compound; symmetry; case; experiment; theory; calculated band gap [eV]
KCuS; Cmcm, #63; -; -; BLYP; 0.77
Al5P4Sb; R3m, #160; -; -; HSE06; 0.54
BaAl2HfO6; P4/mmm, #123; -; -; GW (G0W0@r²SCAN); 3.61
Y2TiLi6; P6/mmm, #191; -; -; HSE06; 0.00
Ti5Al2C3; R-3m; +2% uniaxial strain along [11-20]; -; GGA-PBEsol; 0.00
Ba3SrFe2O6; C2; -; -; LDA; 0.00
Sn2Ge2SeTe3; Pm; -1.6% uniaxial strain along [010]; -; EV93; 0.46
Ag2YGaGeO6; C2, #5; -; -; GLLB-SC; 2.73
W4GeC; P2/c, #13; -; -; GGA-PBEsol; 0.00
Ag3Sn; P6_3/mmc, #194; biaxially strained by +1.6% in the (10-10) plane; unstrained Ag3Sn (Pmmn): band gap = 0 eV (a metal, no gap); HSE06; 0.00
HgMg5Se4Te2; P3m1; -; -; HSE06; 1.38
YMoN3; Ama2; -; -; GW (G0W0@r²SCAN); 1.97
HfSnMgN; Cmcm, #63; lattice parameters set to HfSnZnN values; -; r²SCAN+rVV10; 0.00
InAl5PAs5; Pmm2; -; -; HSE06; 1.96
C52H32N6; P-1, #2; pressurized to 1.5 GPa; -; r²SCAN; 1.55
TiVO4; Pmc2_1, #26; biaxially strained by +1.5% in the (001) plane; -; PBEsol+U; 1.05
C27H22N2O; P-1; at 2 GPa; -; non-SCC DFTB+LJ (tight binding); 2.42
Ga7P4Sb3; R3m, #160; biaxially strained by -0.75% in the (11-20) plane; -; r²SCAN; 0.00
wurtzite ZnS; P6_3mc, #186; initially wurtzite; band gap = 3.91 eV (2H, 2 K, gap at Gamma); GGA-PBEsol; 2.16
Sc4ZnAuAg6; I4mm, #107; -; -; HSE06; 0.00
SnAsS3; R-3; -; -; TASK; 1.51
Ta3Cu; Cmmm, #65; pressurized to 8 GPa; -; PBEsol+SOC; 0.00
Hf3W; Immm, #71; lattice parameters set to Ta3W values; -; MN15-L; 0.00
SrCa2In2As4; P1, #1; ordered P1 structure; -; PBEsol+D3; 0.28